Sr<sub>2</sub>Bi<sub>2</sub>O<sub>5</sub> (space group P2<sub>1</sub>/c), neutral oxygen vacancy (site 2 of 3), simulation box of 36 atoms by DFT (r2SCAN) → computed widest band gap in the vicinity of the Fermi level 1.602 eV, computed energy gap between occupied and unoccupied states 1.602 eV